formula, symmetry, theory, remark, result
tetragonal TiRhCoAl, P4mm, PBE, -, "density of states within about 0.2 eV of the Fermi level 0.656 states/eV per atom; mean Fermi velocity 2.606 10⁵ m/s; Drude plasma energy (mean over directions) 3.233 eV; Drude plasma energy (in the basal plane) 3.662 eV; resistivity times mean free path, ρλ (mean over directions) 14.73 10⁻¹⁶ Ω m²; resistivity times mean free path, ρλ (in the basal plane) 11.33 10⁻¹⁶ Ω m²"
hexagonal lanthanum(III) oxide, -, WC, doubtful, electron effective mass 1.36 electron masses